Computed values

compound  case  theory  distance from the Mo solute to the nearest W atom [Å]  Bader charge of solute Mo [e]  Voronoi cell volume of the Mo solute [Å3]
Mo-doped Σ9 (114)[1-10] symmetric tilt grain boundary in bcc W  most stable site, one solute atom per 0.85 nm²  DFT-r2SCAN  2.66  0.41  19.9